compound  symmetry  experiment  functional  remark  result
rock salt strontium oxide  Fm$\bar{3}$m  density 4.9 g/cm³, cohesive energy 5.19 eV per atom  r2SCAN+rVV10  -  D$_{calc}$ 5.07 g/cc; E$_{hull}$ (compound itself excluded from the hull) -847 meV per atom; cohesive energy per atom 5.44 eV atom⁻¹
niobium oxynitride  I4$_{1}$md  -  r2SCAN  -  ε$_{∞}$ 7.98; min ω$_{opt}$(Γ) 88 cm⁻¹; ω$_{max}$(Γ) with LO–TO splitting 855 cm⁻¹; lowest IR-active phonon frequency 88 cm⁻¹; birefringence Δn at zero frequency 3.05
In$_{2}$Mg$_{2}$N$_{4}$Sr  Cm  -  r2SCAN  without LO-TO splitting  highest phonon wavenumber at q = 0 (without LO–TO splitting) 672 cm⁻¹
corundum-type gallium oxide  -  -  r2SCAN  -  net spin moment 0.00 μB per atom
strontium mononitride  C2/m  -  r2SCAN  -  highest magnetic moment on any atom 0.25 μB; saturation magnetic polarisation J$_{s}$ 0.00 T; energy of the lowest non-ferromagnetic order relative to the ferromagnetic state -63 meV per magnetic atom
Os$_{4}$Ta  I4/m  -  r2SCAN  -  E$_{form}$ -0.04 eV atom⁻¹
Zr2VO5(PO4)  Aem2  -  PBEsol  -  static ε$_{r}$ 13.5
Lu$_{3}$Na$_{7}$O$_{12}$Ti$_{2}$  C2/m  -  HSE06  -  calculated minimum direct band gap 4.48 eV; D$_{calc}$ 5.54 g/cc